Simulation summary

[transition-state theory on rev-vdW-DF2//r²SCAN+rVV10] amorphous SiO2 with 4.1 OH per nm², reaction O-H* + EtI → O-C2H5* + HI (EtI = iodoethane), 1.45 nm² cell, gas at 10 Pa (remark: this method missed its lab check on sticking probabilities; one patch of a glass that a learned potential made; the slab has a lower form): Arrhenius activation energy for reaction from the adsorbed state (250 °C) = 1.90 eV, common logarithm of the forward reaction rate coefficient (per second, from the adsorbed state) at 250 °C = -5.4, common logarithm of the rate coefficient for the reverse process (per second) at 250 °C = -0.7, log10 of the reaction probability at 250 °C = -15.8
[transition-state theory on rev-vdW-DF2//r²SCAN+rVV10] bare Ru(0001) slab, reaction Hf(OtBu)4 → C16H35HfO4* + H* (by C-H scission; Hf(OtBu)4 = tetrakis(tert-butoxo)hafnium) at a full inhibitor layer of 3-hexyne (bound by hexyne → C6H9* + ½ H2; 3.2 per nm²), lateral cell area 1.57 nm², under 10 Pa of gas (remark: not checked against measurements; an unconfirmed saddle; the inhibitors move aside, over an unknown barrier; with estimated vibrations): Arrhenius activation energy for reaction from the adsorbed state (250 °C) = 2.29 eV, common logarithm of the forward reaction rate coefficient (per second, from the adsorbed state) at 250 °C = -10.7, common logarithm of the rate coefficient for the reverse process (per second) at 250 °C = 5.3, log10 of the reaction probability at 250 °C = -24.4
[transition-state theory on r²SCAN+rVV10] bare Cu(111) slab, reaction [C5H7O2]* + Ru(dmbd)(CO)3 → [C5H7O2]Ru(dmbd)(CO)2* + CO (Ru(dmbd)(CO)3 = tricarbonyl(2,3-dimethylbutadiene)ruthenium) at a full inhibitor layer of acetylacetone (enol) (bound by Hacac → C5H7O2* + ½ H2; 2.7 per nm²), lateral cell area 1.48 nm², under 10 Pa of gas (remark: not checked against measurements; with estimated vibrations): Arrhenius activation energy for reaction from the adsorbed state (250 °C) = 2.11 eV, lg(A/s⁻¹) for the forward reaction of the adsorbed reactant, T = 250 °C = 11.1, common logarithm of the forward reaction rate coefficient (per second, from the adsorbed state) at 250 °C = -9.3, common logarithm of the rate coefficient for the reverse process (per second) at 250 °C = 11.0, log10 of the reaction probability at 250 °C = -23.0
[transition-state theory on rev-vdW-DF2//r²SCAN+rVV10] a-HfO2 with a surface OH coverage of 6.7 per nm², reaction [C4H9S]* + MoO2Cl2 → Cl* + [C4H9S]MoO2Cl at a full inhibitor layer of butanethiol (bound by BuSH + OH* → C4H9S* + H2O; 3.3 per nm²), lateral cell area 1.19 nm², under 10 Pa of gas (remark: not checked against measurements; from a constrained structure, not a true saddle; one patch of a glass that a learned potential made; the constraint may raise the top; the products lie above the transition state; with estimated vibrations): Arrhenius activation energy for reaction from the adsorbed state (400 °C) = 0.61 eV, common logarithm of the forward reaction rate coefficient (per second, from the adsorbed state) at 400 °C = 8.6, log10 of the reaction probability at 400 °C = -1.9